DFT results

orthorhombic TaSc4P4N (space group Immm, #71) was studied in r2SCAN, where its volume equals 17 Å³ per atom.
rhombohedral Cu2Ni3Ru2 (space group R3m, #160) was studied in MACE-MPA-0 (machine-learned potential), where its volume equals 12 Å³ per atom.
tetragonal CoMnBaP2 (space group I-4m2, #119) was studied in PBEsol, where its volume equals 17 Å³ per atom.
Within r2SCAN, tetragonal Pd2HfSi2 (space group I4/mmm, #139) is found to have a volume of 16 Å³ per atom.